Calculated properties

Within r2SCAN, TiVZnC (space group P63mc) is found to have a shear elastic modulus of 90 GPa and an elastic modulus (E) of 225 GPa.
Within r2SCAN+rVV10, BaCs₂Te₂ (space group #164) is found to have a shear elastic modulus of 8 GPa and an elastic modulus (E) of 20 GPa.
Fe₃CoN₄ (space group #215) was studied in r2SCAN, where its shear elastic modulus equals 55 GPa and its elastic modulus (E) equals 149 GPa.
ZnMg₂O₃ (space group #139) was studied in r2SCAN, where its shear elastic modulus equals 113 GPa and its elastic modulus (E) equals 278 GPa.
Within r2SCAN, Ca₂BaH₆ (space group #189) is found to have a shear elastic modulus of 29 GPa and an elastic modulus (E) of 70 GPa.
Within r2SCAN+rVV10, Ag₃PTe₄ (space group #31) is found to have a shear elastic modulus of 12 GPa and an elastic modulus (E) of 33 GPa.
Al₂GeSb₂SiO₁₂ (space group #35) was studied in r2SCAN+rVV10, where its shear elastic modulus equals 150 GPa and its elastic modulus (E) equals 374 GPa.
NiPtCuIn (space group Pmmm) was studied in r2SCAN, where its shear elastic modulus equals 68 GPa and its elastic modulus (E) equals 180 GPa.
Mo₁₅ErC₈ (space group #8) was studied in r2SCAN, where its shear elastic modulus equals 146 GPa and its elastic modulus (E) equals 374 GPa.
Zn3Sn2Ge5P6 (space group I-43m) was studied in r2SCAN, where its shear elastic modulus equals 48 GPa and its elastic modulus (E) equals 119 GPa.
yttrium(III) selenide (space group #12) was studied in r2SCAN+rVV10, where its shear elastic modulus equals 19 GPa and its elastic modulus (E) equals 49 GPa.
Within r2SCAN, W₃Mg₂N₅ (space group #187) is found to have a shear elastic modulus of 201 GPa and an elastic modulus (E) of 491 GPa.
MgBi₂YNaI₁₂ (space group #149) was studied in r2SCAN, where its shear elastic modulus equals 4 GPa and its elastic modulus (E) equals 11 GPa.
Within r2SCAN, RhCoSc₂Ge₂ (space group #11) is found to have a shear elastic modulus of 69 GPa and an elastic modulus (E) of 177 GPa.
Within r2SCAN, Ir₂GeSi (space group #14) is found to have a shear elastic modulus of 87 GPa and an elastic modulus (E) of 229 GPa.
ZrY₃N₄ (space group #65) was studied in r2SCAN+rVV10, where its shear elastic modulus equals 146 GPa and its elastic modulus (E) equals 352 GPa.
Within r2SCAN, GaInCd₂Ge₂N₆ (space group #33) is found to have a shear elastic modulus of 77 GPa and an elastic modulus (E) of 200 GPa.
lammerite (copper(II) arsenate) (space group #14) was studied in r2SCAN, where its shear elastic modulus equals 50 GPa and its elastic modulus (E) equals 129 GPa.
Within r2SCAN, InAu₂Sc (space group #63) is found to have a shear elastic modulus of 37 GPa and an elastic modulus (E) of 99 GPa.
Within r2SCAN+rVV10, TcWAu₈Sb₆F₄₈ (space group #2) is found to have a shear elastic modulus of 6 GPa and an elastic modulus (E) of 16 GPa.
Within r2SCAN, magnesium tetraboride (space group #62) is found to have a shear elastic modulus of 120 GPa and an elastic modulus (E) of 289 GPa.
WTiO₅ (space group #9) was studied in r2SCAN, where its shear elastic modulus equals 31 GPa and its elastic modulus (E) equals 73 GPa.
Within r2SCAN, AlCu₃Pd₆ (space group #11) is found to have a shear elastic modulus of 38 GPa and an elastic modulus (E) of 106 GPa.
Ca₃CdO₈ (space group #3) was studied in r2SCAN, where its shear elastic modulus equals 39 GPa and its elastic modulus (E) equals 105 GPa.